Simulation summary

formula, symmetry, system, method, remark, result
BaCu4P2, R-3m, -, DFT-r2SCAN, -, lattice parameter along the a axis 4.062 Å; c-axis lattice parameter 24.43 Å; calculated density 6.471 g/cc; average nearest-neighbor distance 2.475 Å; d_min(P–first shell) 2.333 Å; distance from P to its farthest first-shell neighbor 2.665 Å
Ru₂Ir₉Co, P4/mmm, -, DFT-PBEsol, -, atomic volume 13.7 Å³ per atom
Mn5Te4, I4/m, -, DFT-r2SCAN, doubtful: it includes the strain energy of another functional's geometry, enthalpy of formation -0.02 eV/atom
C₈H₁₈As₂O₄, C2/m, under 1 GPa pressure, HSE06+D3, -, atomic volume 9.9 Å³ per atom